| crystal | case | functional | result |
|---|---|---|---|
| third transition state in the aqueous cleavage of the Si-Si bond of SiH(SiH3)(OH)-SiH3 (a cluster model of silicon) by HF with H3O⁺ | 3 further explicit waters, etchant at 1 mol/L, its parts already together, associative path; at this point: Si-Si breaks and 2 H transfers | ωB97M-V/SMD//B3LYP-D4 | Wiberg bond index (WBI) for the Si-Si bond to the departing group 0.47; IAO charge on the central Si atom 1.08 e; IAO partial charge of the leaving silicon atom -0.11 e |
| transition state in the aqueous oxidation of the Si-Si bond of Si(SiH3)(OH)2-SiH3 (a cluster model of silicon) by Br2 | 3 further explicit waters, etchant at 1 mol/L, one-step oxidation; at this point: 2 Si-Br bonds form, Si-Si breaks and Br-Br breaks | ωB97M-V/SMD//B3LYP-D4 | Wiberg bond index (WBI) for the Si-Si bond to the departing group 0.70; IAO charge on the central Si atom 1.12 e; IAO partial charge of the leaving silicon atom 0.26 e; Wiberg index of the developing Si···Br bond 0.12 |
| first saddle point on the aqueous pathway for Si-Si bond cleavage in Si(OH)3-SiF3 (Si cluster model) by F⁻ | 3 further explicit waters, etchant at 1 mol/L, associative path; at this point: Si-F forms | ωB97M-V/SMD//B3LYP-D4 | Wiberg bond index (WBI) for the Si-Si bond to the departing group 0.81; IAO charge on the central Si atom 1.50 e; IAO partial charge of the leaving silicon atom 1.59 e; Wiberg index of the developing Si···F bond 0.14 |